Calculated properties

ordered Sn$_{0.5}$Ge$_{2.5}$N$_4$ (R$\bar{3}$m), (11$\bar{2}$0) biaxial strain, ε = -1.6% | HSE06@PBE | calculated smallest direct gap 2.767 eV
Ga2SeS (P3m1), +2% uniaxial strain along [11-20] | PET-OMat-S+D3(BJ) (machine-learned potential) | E$_{strain}$ 2.558 meV per atom | uniaxial normal stress (compression negative) 1.760 GPa